Calculated properties

Task: estimate the AFQMC on the volume (against r2SCAN) result for ordered Sr₀.₅Ca₀.₅S (space group I4₁/amd).
Answer: correction by AFQMC to the volume -1.3 %

Task: estimate the PBEsol result for CaLaCo₂Ru₂ (space group Imm2).
Answer: bulk modulus 130 GPa

Q: What does r2SCAN+rVV10 give for Mg₅CBi₂ (space group Cmc2₁)?
A: The density is 5.22 g/cm³, the energy above competing phases is 67 meV/atom and the cohesive energy is 2.86 eV/atom.

Task: estimate the r²SCAN result for KLi₃Ti₂F₁₂ (space group P312).
Answer: formation energy -3.4 eV/atom

Task: estimate the r2SCAN+U+rVV10 result for LaVF₇ (space group P-1).
Answer: density 4.39 g/cm³ and energy above competing phases 10 meV/atom

Task: estimate the the relaxation of a second structure type (r2SCAN) result for rutile-type chromium dioxide.
Answer: calculated change of the functional's gap to the fluorite form 0.67 eV and change of volume to the fluorite form -9.7 %

Q: What does r²SCAN give for CuNbO₄ (space group P2/c)?
A: The net magnetic moment is 0.0 μB/atom.

Q: What does r²SCAN give for CsPbBi (space group Pnma)?
A: The density is 6.26 g/cm³, the energy above competing phases is 36 meV/atom and the cohesive energy is 2.31 eV/atom.

Q: What does diffusion Monte Carlo on cohesion (with LDA's fixed nodes, against r2SCAN) give for Mg₂AsN₃ (space group Cmc2₁)?
A: The correction by diffusion Monte Carlo to the cohesive energy is 0.02 eV per atom.

Q: What does r²SCAN give for the (10-14) surface of Rb3BaNi2Ir2O12 (space group R3m)?
A: The surface energy is 0.6 J/m2.

Q: What does r2SCAN+rVV10 give for PdGa₂S₄ (space group Pnnm) (NSP calculation)?
A: The formation energy is -0.7 eV/atom.

Q: What does r2SCAN+rVV10 give for Bi₂IrVTe₆ (space group P2₁/c)?
A: The density is 8.20 g/cm³, the energy above competing phases is 75 meV/atom and the cohesive energy is 3.56 eV/atom.

Q: What does r2SCAN+rVV10 give for the Zn₁₁Sn₃Ge₄Sb₂Te₁₀(105) surface (space group I-4m2)?
A: The surface energy is 0.7 J/m2.

Q: What does r²SCAN give for LiGdHfO₄ (space group P2/c)?
A: The net magnetic moment is 0.0 μB/atom.

Task: estimate the r²SCAN result for Cu2IrWRe2S8 (space group I-42m).
Answer: net magnetic moment 0.0 μB/atom

Task: estimate the r²SCAN result for SrAl₃B (space group P4/mmm).
Answer: volume 18 Å³/atom

Task: estimate the B3LYP result for HfTaN₃ (space group Cmcm).
Answer: net magnetic moment 0.0 μB/atom

Q: What does r²SCAN give for V₄MnFe₃ (space group P-4m2)?
A: The formation energy is 0.0 eV/atom.

Q: What does r2SCAN+rVV10 give for Zn₄SnO₅ (space group Pca2₁)?
A: The formation energy is -1.6 eV/atom.

Q: What does r²SCAN give for Be2Ni5Mn4Al2Ge5O24 (space group P1)?
A: The bulk modulus is 163 GPa.

Task: estimate the r²SCAN result for BaAlRhO₄ (space group P2/c).
Answer: volume 13 Å³/atom

Q: What does r2SCAN+rVV10 give for MgAl₂Se₄ (space group I-4)?
A: The bulk modulus is 40 GPa.

Q: What does r2SCAN+U give for Fe4W2O9 (space group Cc)?
A: The bulk modulus is 151 GPa.

Task: estimate the r2SCAN+rVV10 result for Sn₃Se₇ (space group P-3m1).
Answer: formation energy -0.3 eV/atom